First-principles data

Calculations on Cu2InO4 [I41/a] with harmonic phonons (r2SCAN+U, with PBEsol+U's Born charges) yield a r2SCAN+U frequency of the lowest zone-center optical mode (imaginary reported as negative) of 125 1/cm, a highest Γ-point phonon frequency without LO-TO splitting (r2SCAN+U) of 674 1/cm, a min ω_ph(q) over cell-doubling q (r2SCAN+U, < 0 if imaginary) of 70 1/cm, a lowest phonon frequency ω_min in r2SCAN+U (negative if imaginary, otherwise set to 0) of 0 1/cm, a phonon ω_max (r2SCAN+U) of 684 1/cm and a centroid of the r2SCAN+U phonon DOS of 355 1/cm.
Calculations on rhombohedral AlBiO3 with r2SCAN+rVV10 yield a mass per unit volume of 8.59 g/cm^3 and a cohesive energy of the solid of 5.29 eV/atom. In the lab, AlBiO3 (R3c) shows a density of 8.201 g/cm³ (perovskite, from unit-cell volume).